According to HSE, rhombohedral C4CaMg3N8 (space group R-3m) has a theoretical bandgap of 4.96 eV.

According to HSE, orthorhombic AlGa2NP2 (space group Imm2) ((001) plane strained biaxially by -3%) has a theoretical bandgap of 0.88 eV.

At the MS-PBEl level, tetragonal AsLaNi (space group I41md) shows a theoretical bandgap of 0.00 eV.

At the HSE level, Cu2ZnTiS2Se2 (space group Fmm2) shows a theoretical bandgap of 1.35 eV.

At the LAK level, hexagonal InNi2Y (space group P63/mmc) shows a theoretical bandgap of 0.00 eV.

At the GGA-PBEsol level, tetragonal BPtRh2Sc (space group P4/mmm) (at the lattice parameters of ScRh2NiB) shows a theoretical bandgap of 0.00 eV.

According to r²SCAN+D3(BJ)-ATM, K3RbBeP2 (space group R3m) has a theoretical bandgap of 1.59 eV.

According to HSE, monoclinic As2CsF8Rb (space group C2) has a theoretical bandgap of 6.19 eV.